Cu(hfac)(cod) adsorbed on Al-terminated θ-CuAl2(001) precovered with 1.6 CH3CH(CH2)CH3 per nm², 1.83 nm² cell, cod: 1,5-cyclooctadiene, hfac: hexafluoroacetylacetonate / rev-vdW-DF2 (remark: the surface itself rearranges; an adsorbed state may be short-lived; it may split as it lands; the layer has a lower arrangement that the search missed) / Cu-O bond length within the adsorbate 2.14 Å / longest C-F bond length within the adsorbate 1.37 Å